{"compound": "W4Mo3", "space_group": "R-3m, No. 166", "method": "EAM (force field)", "volume [Å³/atom]": 15.9}